DFT results

1. wurtz-stannite Cu<sub>2</sub>CdSnS<sub>4</sub>, substitutional bromine impurity at the sulfur site (Br<sub>S</sub>) (site 1 of 3), 1 in 16: r²SCAN energy of substitution 0.6 eV
2. orthorhombic titanium aluminum boride Ti<sub>3</sub>AlB<sub>4</sub> (Pmmm), substitutional indium impurity at the aluminum site (In<sub>Al</sub>), 1 in 4: LDA (remark: doubtful: it includes the strain energy of another functional's geometry) energy of substitution 1.0 eV
3. gamma-H<sub>4</sub>NBr (P4/nmm), 2D form, 2 layers: HSE06+D3 electron band mass 0.44 mₑ
4. monoclinic Ni<sub>2</sub>AuAg<sub>3</sub>Pd<sub>6</sub>In<sub>3</sub> (Cm): r²SCAN magnetic moment per atom 0.2 μB/atom